Crystal  Symmetry  System  Functional  Remark  Mean change in bond length on relaxing from the ideal cut [%]  Largest distance between nuclei across the wire [Å]
tetragonal ditantalum silicide  I4/mcm  freestanding NW (wire axis ∥ [100], D = 0.45 nm), 6 atoms/cell, cell formula Ta$_4$Si$_2$  r2SCAN  -  -4.6  3.4
cubic AlSc  Pm$\bar{3}$m  freestanding NW (wire axis ∥ [110], D = 0.78 nm), 12 atoms/cell, cell formula Al$_6$Sc$_6$  r2SCAN  magnetic here, unlike the bulk, perhaps spuriously  -1.3  6.5
orthorhombic palladium monosilicide  Pnma  freestanding NW (wire axis ∥ [001], D = 0.86 nm), 24 atoms/cell, cell formula Pd$_{12}$Si$_{12}$  r2SCAN  partly reconstructed from the ideal cut  0.1  8.0